Simulation summary

compound, case, theory, remark, result
clean Ru(0001) surface, "surface Ru atom (bonded to H and 9 Ru; level with the adsorbate-free surface's top heavy atom; one of 2 alike) beside the adsorbed product of the step RuCp2 → C10H9Ru* + H* (RuCp2 dissociates at a C-H bond of a ring), surface concentration Γ = 0.99 nm⁻²", r2SCAN+rVV10, the product may have lower forms, internuclear distance of the ruthenium-hydrogen bond 1.90 Å; shortest Ru-Ru bond distance 2.58 Å; longest Ru-Ru bond distance 2.73 Å
clean RuAl(110), "surface Ru atom (bonded to H, 6 Al and 4 Ru, and to C and Ga of the adsorbate; 0.2 Å above the adsorbate-free surface's top heavy atom) beside intact adsorbed GaEt3, surface concentration Γ = 1.00 nm⁻²", r2SCAN+rVV10, "partly dissociated, with a bond stretched by over 18%; at best metastable, as a reacted form is lower", internuclear distance of the ruthenium-hydrogen bond 2.03 Å; length of the shortest ruthenium–aluminum bond 2.56 Å; longest Ru-Al bond distance 2.68 Å; shortest Ru-Ru bond distance 2.92 Å; longest Ru-Ru bond distance 3.12 Å; Ru–C bond length to the adsorbate 2.60 Å
"dehydrated amorphous SiO2 with strained, exposed Si sites and 1.4 free OH/nm²", "Ru atom (bonded to H and 10 C) of intact adsorbed (2,4-dimethylpentadienyl)(ethylcyclopentadienyl)ruthenium, surface concentration Γ = 0.69 nm⁻²", r2SCAN+rVV10, "one small patch, and a learned potential made the glass; the surface is metastable, as it has a lower form", internuclear distance of the ruthenium-hydrogen bond 1.91 Å; length of the shortest ruthenium–carbon bond 2.15 Å; longest Ru-C bond distance 2.32 Å; height above the topmost non-hydrogen atom of the adsorbate-free surface 2.4 Å